First-principles data

| Crystal | Case | Theory | Remark | Result |
|---|---|---|---|---|
| Si(100)-(2×1), with one NH2 and one H on each dimer, and every NH2 on the same side of the row | butanethiol adsorbed, 1.18 nm² cell | optB88-vdW//r²SCAN+rVV10 | not checked against measurements | molecular adsorption energy (negative if bound) -0.66 eV |
| short-circuited W(110)/HfO$_{2}$(001)/W(110) capacitor with a monoclinic (P21/c) film | 8 cation planes thick, clamped to the polar phase's lattice, twofold axis a along the polar phase's long axis, bcc W strained to fit the film, abrupt single-domain model | LDA on r²SCAN+rVV10 geometries | not checked against measurements | energy relative to the same capacitor with a polar film 0 meV per formula unit; part of the energy relative to the polar capacitor that comes from the two interfaces and the field 0.44 J/m² |
| Si-C bond breaking by HF in the water-solvated Si(OSiH$_{3}$)(OH)$_{2}$-CH$_{3}$ cluster model of a low-permittivity organosilicate | associative attack at 1 molar etchant, with 3 more water molecules included explicitly | PBE0-D3(BJ)/SMD//B3LYP-D4 | this method missed its lab check; the change with temperature is unreliable | log10 of the Eyring rate per bond in s⁻¹ (80 °C, 1 mol/L of etchant) -12.5 |
| low quartz (O$_{2}$Si) | interstitial Pt (Pt$_\text{i}$), charge -1, spin 1/2, about C1 symmetry, nucleus: O with 2 Si at 1.60 to 1.63 Å, 3.17 Å from the atom with the most spin | r²SCAN on HSE06 geometries | this charge is never the stable one; in a test radical the isotropic part was over 25% off the all-electron value | isotropic ¹⁷O hyperfine coupling a -12.2 MHz; axial ¹⁷O hyperfine coupling b (A∥ = a + 2b) -2.12 MHz |
| HfO$_{2}$ in the polar orthorhombic Pca2_1 phase | monodomain (101) film at a biaxial strain of +1%, Voigt axes set with 1 on the long axis and 3 on the polarization vector counted from the fluorite structure | LDA | not checked against measurements | elastic constant C44 93 GPa; elastic constant C55 96 GPa; elastic constant C66 138 GPa |
| clean W(110) surface | reaction [S]* + MoCl5 → Cl* + [S]MoCl4* at a full inhibitor layer of benzenethiol (bound by PhSH → C6H5* + S* + ½ H2; 2.0 per nm²), 1.48 nm² surface unit cell, gas-phase pressure of 10 Pa | transition-state theory on r²SCAN+rVV10 | not checked against measurements; from a constrained structure, not a true saddle; the product can fall back, so it assumes a further step that takes 1 s; with estimated vibrations | log10 of the net rate per site in s⁻¹, ignoring competing reactions (250 °C) 1.7; log10 of the net rate per site in s⁻¹, ignoring competing reactions (400 °C) 1.3; log10 of the net rate per site in s⁻¹, ignoring competing reactions (550 °C) -0.7 |
| a-In-Zn-O (cation ratio In:Zn = 1:1) | O atom (bonded to 3 In and 1 Zn at 2.01 to 2.32 Å), non-defective cell, melt-quench realization 1 | HSE06 on r²SCAN geometries | such values missed their lab check; a learned potential made the glass | quadrupole coupling C_Q of ¹⁷O 2.95 MHz |
| wurtzite AlN with 8.33% Zn and 8.33% Ti on the cation sublattice | σ = 0, single SQS configuration, Al$_{40}$Zn$_{4}$Ti$_{4}$N$_{48}$ | r²SCAN+rVV10 | - | mean Born effective charge of N (perpendicular to c) -2.59 e; mean Born effective charge of N (along c) -2.80 e |